Calculated properties

| formula | space group | functional | result |
|---|---|---|---|
| Sn3Pb2Si3 | P3m1 | DFT-PBEsol | shear modulus (VRH average) 25.04 GPa; Hill-averaged Young's modulus 63.99 GPa; c11 82.70 GPa; c12 33.62 GPa; c13 24.76 GPa; c33 99.92 GPa |
| Bi2In4Sr | C2/m | PET-OMAD-S (machine-learned potential) | shear modulus (VRH average) 13.92 GPa; Hill-averaged Young's modulus 36.82 GPa; νH 0.323; vL (polycrystal) 2.574 km s⁻¹; shear sound speed (polycrystalline) 1.317 km s⁻¹; Debye temperature ΘD from the average sound velocity 143.8 K |
| Al3AsBP3 | P3m1 | SevenNet-l3i5 (machine-learned potential) | shear modulus (VRH average) 19.05 GPa; Hill-averaged Young's modulus 52.94 GPa; c11 95.98 GPa; c12 76.30 GPa; c13 47.75 GPa; c33 195.4 GPa |
| In3Al2NP4 | Imm2 | GFN1-xTB (tight binding) | shear modulus (VRH average) 29.97 GPa; Hill-averaged Young's modulus 78.45 GPa; νH 0.309; empirical Vickers hardness estimate 4.526 GPa; vL (polycrystal) 5.181 km s⁻¹; shear sound speed (polycrystalline) 2.726 km s⁻¹ |
| Be3Hg3Se4Te2 | P3m1 | DFT-PBEsol | shear modulus (VRH average) 21.24 GPa; Hill-averaged Young's modulus 56.40 GPa; c11 74.93 GPa; c12 36.11 GPa; c13 40.27 GPa; c33 119.5 GPa |
| Al5As2N2Sb | R3m | PET-OMAD-S (machine-learned potential) | shear modulus (VRH average) 21.59 GPa; Hill-averaged Young's modulus 59.59 GPa; c11 95.97 GPa; c12 68.62 GPa; c13 65.26 GPa; c33 183.1 GPa |
| HfPt2V | Imma | PET-OMAD-S (machine-learned potential) | shear modulus (VRH average) 65.37 GPa; Hill-averaged Young's modulus 175.9 GPa; maximum zone-centre vibrational frequency of the computational cell 248.4 cm^-1; νH 0.346; vL (polycrystal) 4.157 km s⁻¹; shear sound speed (polycrystalline) 2.018 km s⁻¹ |
| AlIn3O8Zn2 | R-3m | PET-OMAD-S (machine-learned potential) | shear modulus (VRH average) 64.03 GPa; Hill-averaged Young's modulus 168.5 GPa; c11 244.0 GPa; c12 116.2 GPa; c13 96.41 GPa; c33 266.7 GPa |